DFT results

Compound, System, Theory, Remark, 0 K thermochemical threshold energy [eV]
the gas-phase dissociative ionization e⁻ + Mo(EtCp)(CO)2 → Mo(CO)2⁺ + EtCp + 2 e⁻, -, r2SCAN-D4//ωB97X-D3(BJ), not checked against measurements, 11.51
gas-phase ion-pair formation e⁻ + tBu-dad → (CH3)3CNCHCNC(CH3)3⁺ + H⁻ + e⁻, "parent molecule: 1,4-di-tert-butyl-1,4-diazabutadiene", ωB97M-V//ωB97X-D3(BJ), not checked against measurements, 8.81
gas-phase dissociative electron attachment e⁻ + AlCl(NMe2) → AlCl⁻ + NMe2, -, CCSD(T)//ωB97X-D3(BJ), not checked against measurements, 1.79
dissociative electron attachment to gas-phase TiF(NH3) producing TiF⁻ and NH3, -, ωB97M-V//ωB97X-D3(BJ), not checked against measurements; a ground state's spin is unsure, -0.10
gas-phase dissociative ionization e⁻ + ZrMeCl2 → ZrMeCl⁺ + Cl + 2 e⁻, -, CCSD(T)//ωB97X-D3(BJ), not checked against measurements, 12.09
Br-loss channel forming RhBr⁻ in DEA to gaseous RhBr2, -, ωB97M-V//ωB97X-D3(BJ), not checked against measurements, 0.79
gas-phase dissociative ionization e⁻ + Htriaz → triaz⁺ + H + 2 e⁻, "parent molecule: 1,3-diisopropyltriazene, triaz: the neutral radical of the 1,3-diisopropyltriazenido ligand", r2SCAN-D4//ωB97X-D3(BJ), -, 10.02
gas-phase ion-pair formation e⁻ + ZrMe3 → ZrMe2⁺ + CH3⁻ + e⁻, -, PBE0-D3(BJ)//ωB97X-D3(BJ), not checked against measurements, 9.36
the gas-phase dissociative ionization e⁻ + RuCpCl(CO) → RuCl(CO)⁺ + Cp + 2 e⁻, -, r2SCAN-D4//ωB97X-D3(BJ), not checked against measurements, 12.53
the gas-phase dissociative ionization e⁻ + Al(OAc) → Al + OAc⁺ (rearranged) + 2 e⁻, -, CCSD(T)//ωB97X-D3(BJ), not checked against measurements, 13.08
gas-phase dissociative ionization e⁻ + 4-MeC6H4NH2 → C7H7 (SMILES Cc1cc[c]cc1) + NH2⁺ + 2 e⁻, parent molecule: 4-methylaniline, r2SCAN-D4//ωB97X-D3(BJ), -, 15.26
gas-phase DI channel e⁻ + RuOF → 2e⁻ + RuO⁺ + F, -, CCSD(T)//ωB97X-D3(BJ), not checked against measurements; some of this molecule's thresholds have a large triples correction; a ground state's spin is unsure; spin-contaminated, 13.37